Computed values

HSE predicts that P substituting for N next to a F interstitial in gallium nitride (GaN) (charge 0, spin 1/2, about Cs symmetry, nucleus: Ga with 3 N at 1.91 to 1.93 Å and 1 P at 2.27 Å, 2.27 Å from the atom with the most spin) (remark: this charge is never the stable one; the isotropic part lacks core polarization) has an isotropic hyperfine parameter a(⁶⁹Ga) of 110 MHz and a ⁶⁹Ga anisotropic hyperfine parameter b (A∥ = a + 2b) of 55.9 MHz.